Computed values

Task: estimate the r2SCAN result for ordered Sr₀.₅Ca₀.₅O₂ (C2) (biaxially strained by +1.5% in the (001) plane).
Answer: E(ε) − E(0) 2.512 meV atom⁻¹ and direction-averaged in-plane stress σ_ip (positive for tension) 2.091 GPa

Q: What does PBEsol give for hexagonal InGaO3 (P63/mmc) (-2.25% uniaxial strain along [11-20])?
A: The E(ε) − E(0) is 3.431 meV atom⁻¹ and the longitudinal stress in uniaxial tension (+) or compression (−) is -4.271 GPa.

Task: estimate the PET-OMat-S (machine-learned potential) result for SrHfV₂O₈ (C2/m) (+0.75% strain applied along the [001] axis).
Answer: E(ε) − E(0) 0.203 meV atom⁻¹ and longitudinal stress in uniaxial tension (+) or compression (−) 0.534 GPa

Task: estimate the r2SCAN result for orthorhombic perovskite YInO₃ (biaxially strained by +3% in the (001) plane).
Answer: E(ε) − E(0) 18.77 meV atom⁻¹ and direction-averaged in-plane stress σ_ip (positive for tension) 7.462 GPa

Task: estimate the PBEsol result for Sr₄Te₃ (R3̄m) (-2% strain applied along the [112̄0] axis).
Answer: E(ε) − E(0) 1.811 meV atom⁻¹ and longitudinal stress in uniaxial tension (+) or compression (−) -0.740 GPa

Q: What does AM05 give for chalcopyrite ZnSnN₂ (biaxially strained by +1% in the (001) plane)?
A: The E(ε) − E(0) is 1.465 meV atom⁻¹ and the direction-averaged in-plane stress σ_ip (positive for tension) is 1.602 GPa.

Task: estimate the r2SCAN result for ordered Mg₀.₅Hg₀.₅S (P4̄m2) (-1% strain applied along the [100] axis).
Answer: E(ε) − E(0) 0.396 meV atom⁻¹ and longitudinal stress in uniaxial tension (+) or compression (−) -0.503 GPa

Task: estimate the PBEsol result for CuScS₂ (I4̄2d) (+3.38% shear, axes [001] and [110]).
Answer: E(ε) − E(0) 1.111 meV atom⁻¹ and τ_shear 0.523 GPa

Task: estimate the r2SCAN result for CsRbLiRhBr₆ (P3m1) (ε_biax = +3% in the (112̄0) plane, all other strains zero).
Answer: E(ε) − E(0) 4.790 meV atom⁻¹ and direction-averaged in-plane stress σ_ip (positive for tension) 0.742 GPa

Q: What does PBEsol give for orthorhombic CdP₂ (uniaxial ε_[010] = -1.5%, ε_⊥ = 0)?
A: The E(ε) − E(0) is 1.486 meV atom⁻¹ and the longitudinal stress in uniaxial tension (+) or compression (−) is -1.397 GPa.

Q: What does r2SCAN give for ordered InAs₀.₇₅Sb₀.₂₅ (R3m) (biaxially strained by -1.5% in the (0001) plane)?
A: The E(ε) − E(0) is 4.831 meV atom⁻¹ and the direction-averaged in-plane stress σ_ip (positive for tension) is -1.748 GPa.

Q: What does PBEsol give for In₂SnBi₂ (C2/m) (biaxially strained by +0.5% in the (100) plane)?
A: The E(ε) − E(0) is 0.322 meV atom⁻¹ and the direction-averaged in-plane stress σ_ip (positive for tension) is 0.322 GPa.

Task: estimate the LDA result for KAlSeTe (I2₁2₁2₁) (+2.4% strain applied along the [010] axis).
Answer: E(ε) − E(0) 2.320 meV atom⁻¹ and longitudinal stress in uniaxial tension (+) or compression (−) 1.019 GPa

Q: What does SevenNet-0 (machine-learned potential) give for ordered Ga₀.₇₅Al₀.₂₅P₀.₂₅As₀.₇₅ (Pmm2) (ε_biax = +1.5% in the (001) plane, all other strains zero)?
A: The E(ε) − E(0) is 4.605 meV atom⁻¹ and the direction-averaged in-plane stress σ_ip (positive for tension) is 2.077 GPa.

Task: estimate the LDA result for CsI2 (C2/m) (+2% biaxial strain in the (100) plane).
Answer: E(ε) − E(0) 2.455 meV atom⁻¹ and direction-averaged in-plane stress σ_ip (positive for tension) 0.403 GPa

Q: What does r2SCAN give for MgYScHfO₆ (R3) (biaxially strained by -1.2% in the (0001) plane)?
A: The E(ε) − E(0) is 3.940 meV atom⁻¹ and the direction-averaged in-plane stress σ_ip (positive for tension) is -4.365 GPa.

Task: estimate the PBEsol result for ordered In₀.₅Ga₀.₅As₀.₂₅Sb₀.₇₅ (Pmm2) (biaxially strained by +1% in the (100) plane).
Answer: E(ε) − E(0) 1.549 meV atom⁻¹ and direction-averaged in-plane stress σ_ip (positive for tension) 0.878 GPa

Q: What does PET-MAD-S 1.6 (machine-learned potential) give for TiCoSi (P6̄2m) (+2.4% strain applied along the [112̄0] axis)?
A: The E(ε) − E(0) is 4.478 meV atom⁻¹ and the longitudinal stress in uniaxial tension (+) or compression (−) is 4.702 GPa.

Task: estimate the PBEsol result for LaYV2O8 (I-4) (-3% biaxial strain in the (100) plane, other dimensions held).
Answer: E(ε) − E(0) 23.67 meV atom⁻¹ and direction-averaged in-plane stress σ_ip (positive for tension) -10.91 GPa

Q: What does r2SCAN give for Na₂PdC₂ (P3̄m1) (-2.4% strain applied along the [0001] axis)?
A: The E(ε) − E(0) is 12.42 meV atom⁻¹ and the longitudinal stress in uniaxial tension (+) or compression (−) is -9.699 GPa.

Q: What does Hartree-Fock give for LiScNiSi (F4̄3m) (biaxially strained by -1.2% in the (001) plane)?
A: The E(ε) − E(0) is 2.068 meV atom⁻¹ and the direction-averaged in-plane stress σ_ip (positive for tension) is -1.970 GPa.

Q: What does PBEsol give for Ag2CdSiSe3Te (Cm) (+3% biaxial strain in the (100) plane)?
A: The E(ε) − E(0) is 11.15 meV atom⁻¹ and the direction-averaged in-plane stress σ_ip (positive for tension) is 2.295 GPa.

Task: estimate the spline MEAM (force field) result for A15 W (ε_biax = +1.5% in the (001) plane, all other strains zero).
Answer: E(ε) − E(0) 13.98 meV atom⁻¹ and direction-averaged in-plane stress σ_ip (positive for tension) 9.028 GPa

Task: estimate the r2SCAN result for Ru₂RhNiAl₄ (Pmm2) (uniaxial ε_[100] = -3%, ε_⊥ = 0).
Answer: E(ε) − E(0) 13.79 meV atom⁻¹ and longitudinal stress in uniaxial tension (+) or compression (−) -11.80 GPa